We ran scalar-relativistic LDA on an isolated pair of neutral As and Nb atoms (lowest electronic state found, relative to the separate atoms) (remark: not checked against measurements) and found that its pair potential V(r) at r = 2.2 Å is -4.790 eV.